At the transition-state theory on r²SCAN+rVV10 level, the reaction SiH3Cl(g) → SiH3* + Cl* (dissociative adsorption; SiH3 goes to the Ge atom and Cl to the Si atom) at the two atoms of one dimer (bare Si and bare Ge) on otherwise H-saturated Si(001)(2×1) (2.36 nm² cell) (remark: this method missed its lab check on barriers) shows a base-10 logarithm of the rate constant (s⁻¹) at 800 °C, with the adsorbed state as the initial state of 10.9 and a base-10 logarithm of the rate constant (s⁻¹) at 1000 °C, with the adsorbed state as the initial state of 11.1. At the transition-state theory on HSE06-D3(BJ)//r²SCAN+rVV10 level, the reaction BH2* → BH* + H* (decomposition of an adsorbed fragment; the group's H moves to a surface Ge atom that is three or more bonds from its site, and its B atom bonds to a surface Ge atom that is bonded to its site) at the two atoms of one dimer (Ge-BH2 and Ge-H) on otherwise clean Ge(001)-2×1, strained by +1.5% in its plane (2.64 nm² cell) (remark: r2SCAN+rVV10 missed its lab check on barriers; the surface rearranged as it relaxed) shows a log₁₀ of the first-order rate constant for barrier crossing at 300 °C, in s⁻¹ of -2.4, a log₁₀ of the first-order rate constant for barrier crossing at 400 °C, in s⁻¹ of -0.1 and a log₁₀ of the first-order rate constant for barrier crossing at 500 °C, in s⁻¹ of 1.6. At the transition-state theory on rev-vdW-DF2//r²SCAN+rVV10 level, the etch step (*O)2SiF2 + HF(g) + H2O(g) → (*O)SiF3 + *OH + H2O(g) (HF breaking the Si-O back bond, with H2O as the proton's relay; once the site has reacted with 1 HF) on amorphous SiO2 with an OH coverage of 4.1 nm⁻² (at a site where one Si atom starts bonded to F at 1.57, F at 1.57, O at 1.61, O at 1.61 Å, 1.45 nm² cell) (remark: r2SCAN+rVV10 missed its lab check on barriers; one patch of a glass that a learned potential made; one site of one small amorphous model; the surface is metastable, as it has a lower form) shows a base-10 logarithm of the forward rate constant in s⁻¹ at 25 °C, with the adsorbed state as the initial state of -1.8, a base-10 logarithm of the forward rate constant in s⁻¹ at 250 °C, with the adsorbed state as the initial state of 3.8 and a base-10 logarithm of the forward rate constant in s⁻¹ at 600 °C, with the adsorbed state as the initial state of 6.8. According to transition-state theory on r²SCAN+rVV10, the reaction O-H* + MoO2Cl2 → O-MoO2Cl* + HCl (first ligand exchange) on 2×1-reconstructed Si(100) with OH and H sharing each dimer and no alternation of the OH side along the row (1.18 nm² cell) (remark: this method missed its lab check on barriers) has a base-10 logarithm of the rate constant (s⁻¹) at 300 °C, with the adsorbed state as the initial state of 7.8 and a base-10 logarithm of the rate constant (s⁻¹) at 400 °C, with the adsorbed state as the initial state of 8.5. According to transition-state theory on HSE06-D3(BJ)//r²SCAN+rVV10, the etch step (*N)3Si(NH2) + HF(g) + H2O(g) → (*N)2SiF(NH2) + *NH + H2O(g) (HF breaking the Si-N back bond, with H2O as the proton's relay) on amorphous Si3N4 substrate covered with NH2 at 4.3 per nm² and NH at 4.3 per nm² (at the Si that starts bonded to N at 1.73, N at 1.73, N at 1.79 and N at 1.79 Å, whose 1.79 Å bond breaks, 1.16 nm² cell) (remark: r2SCAN+rVV10 missed its lab check on barriers; a higher saddle may lie on the way; a lower path may exist; its edge-sharing tetrahedra may be unusually reactive; one patch of a glass that a learned potential made; one site of one small amorphous model; the surface is metastable, as it has a lower form) has a log10 of the forward rate constant (s⁻¹) at 25 °C, starting from the adsorbed reactant of -10.5, a log10 of the forward rate constant (s⁻¹) at 250 °C, starting from the adsorbed reactant of -0.3 and a log10 of the forward rate constant (s⁻¹) at 600 °C, starting from the adsorbed reactant of 5.2. According to transition-state theory on rev-vdW-DF2//r²SCAN+rVV10, the etch step O2(g) → O (on 1 Ir) + O (on 3 Ir) (O2 breaking its O-O bond) on bare Ir(111) surface (1.02 nm² cell) (remark: not checked against measurements) has a base-10 logarithm of the forward rate constant in s⁻¹ at 25 °C, with the adsorbed state as the initial state of 11.7. According to transition-state theory on RPBE//r²SCAN+rVV10, the etch step *Al + *OH + HF(g) → *Al-F + H2O(g) (HF turning OH into H2O) on AlN(0001) with three OH and one H2O per four top-layer Al atoms, one on each (1.00 nm² cell) (remark: not checked against measurements; other bonds change too; the polar slab has an unscreened field; the surface is metastable, as it has a lower form) has a base-10 logarithm of the forward rate constant in s⁻¹ at 25 °C, with the adsorbed state as the initial state of -0.3, a base-10 logarithm of the forward rate constant in s⁻¹ at 250 °C, with the adsorbed state as the initial state of 5.0 and a base-10 logarithm of the forward rate constant in s⁻¹ at 600 °C, with the adsorbed state as the initial state of 7.9. At the transition-state theory on HSE06-D3(BJ)//r²SCAN+rVV10 level, the reaction OH* + aniline → NHPh* + H2O (surface group's replacement) on hydroxylated α-Al2O3(0001) surface (15.3 bridging OH nm⁻²) (1.37 nm² cell) (remark: not checked against measurements; a higher saddle may lie on the way; a lower path may exist; the product isn't quite the equation's; the products lie above the transition state) shows a base-10 logarithm of the rate constant (s⁻¹) at 100 °C, with the adsorbed state as the initial state of -25.4, a base-10 logarithm of the rate constant (s⁻¹) at 200 °C, with the adsorbed state as the initial state of -17.2, a base-10 logarithm of the rate constant (s⁻¹) at 300 °C, with the adsorbed state as the initial state of -11.9 and a base-10 logarithm of the rate constant (s⁻¹) at 400 °C, with the adsorbed state as the initial state of -8.1.